crystal  space group  case  method  remark  result
gahnite (Al2O4Zn)  -  bands: hse06, direction: fastest, kelvin: 300, field: 100, length: 50  ensemble Monte Carlo (on r2SCAN's valleys corrected by HSE06)  -  peak electron drift velocity 2.49 10⁷ cm/s; electron v_d (100 kV/cm) 1.22 10⁷ cm/s; average electron transit velocity for the first 50 nm traveled in a 100 kV/cm field 1.15 10⁷ cm/s; Monte Carlo electron mobility along the field 290 cm²/(V s)
As2O5  C2/c  bands: hse06, direction: fastest, kelvin: 300, field: 100, length: 50  ensemble Monte Carlo (on r2SCAN's valleys corrected by HSE06)  -  peak electron drift velocity 1.91 10⁷ cm/s; field E at which electron v_d reaches 90% of v_max 510 kV/cm; electron v_d (100 kV/cm) 0.81 10⁷ cm/s; average electron energy at 100 kV/cm 0.052 eV; average electron transit velocity for the first 50 nm traveled in a 100 kV/cm field 0.78 10⁷ cm/s; Monte Carlo electron mobility along the field 130 cm²/(V s)
B2C2Ca  I4/mcm, tetragonal  bands: hse06, direction: fastest, kelvin: 300, field: 100, length: 50  ensemble Monte Carlo (on r2SCAN's valleys corrected by HSE06)  with couplings borrowed from higher states, still rising where the simulation ends  peak electron drift velocity 1.72 10⁷ cm/s